Computed values

At the HISS+SOC level, orthorhombic Ca2Cd2SiGe [Imma, No. 74] shows an energy relative to the composition-weighted average of CaCdGe and CaCdSi in their P4/nmm forms of 0.247 meV atom⁻¹.